| compound | space group | system | theory | 600 K Seebeck coefficient when doped to 1e+18 carriers per cubic centimeter [μV/K] | 600 K Seebeck coefficient when doped to 1e+19 carriers per cubic centimeter [μV/K] | 600 K Seebeck coefficient when doped to 1e+20 carriers per cubic centimeter [μV/K] | 600 K Seebeck coefficient when doped to 1e+21 carriers per cubic centimeter [μV/K] |
|---|---|---|---|---|---|---|---|
| Al4As2O9 | Pbam, orthorhombic | holes in the valence band | HSE06 + spin-orbit coupling | 812 | 614 | 416 | 218 |